formula & system & functional & remark & result \\
\hline
amorphous In-Ga-Zn oxide (In:Ga:Zn = 1:3:2) & O atom (neighbours Ga at 1.88 Å (which has 4 O), Ga at 1.90 Å (4 O), Ga at 1.99 Å (5 O); 3.3 Å from the defect) at an O vacancy (charge +2; the missing O was bonded to 1 In, 1 Ga and 1 Zn; nearest metals Zn at 2.4 Å, In at 2.5 Å, Ga at 2.8 Å, Zn at 3.1 Å and Zn at 3.3 Å) & HSE06 ΔSCF on r²SCAN geometries & not checked against measurements; a learned potential made the glass; without the cell's charged background, about 0.2 eV higher per unit of positive charge & O 1s binding energy relative to the average for oxygen in the defect-free film 0.45 eV \\
Ir(EtCp) adsorbed on Al/Ir-terminated IrAl(110) & - & r²SCAN+rVV10//rev-vdW-DF2 & the same calculation in rev-vdW-DF2 missed its lab check & reaction energy of formation from solid iridium, gaseous CH$_4$ and gaseous H$_2$ 7.00 eV \\
chlorinated α-Al$_2$O$_3$(0001) surface with 5.1 terminal Cl/nm² and 5.1 bridging OH/nm² & etch step *AlCl + HCl(g) → *AlCl-Cl + H (on 1 Cl) (HCl splitting its H-Cl bond), 1.37 nm² cell & HSE06-D3(BJ)//r²SCAN+rVV10 & not checked against measurements & reactant adsorption energy (negative if bound) -0.18 eV; energy of the same dissociation (from the separated reactants to its lowest product found, which may be bonded otherwise than in the equation) -0.16 eV \\
bare monoclinic HfO2(-111) & ordered monolayer of the thiol C18H38S (R-SH → RS* + H*, R = octadecyl, H* on a surface anion), 2.29 molecules per nm², 1 per cell & optB88-vdW on rev-vdW-DF2 geometries & not checked against measurements & energy change per molecule on reaction of the gas with the uncoated surface (negative if energy is released) -3.63 eV \\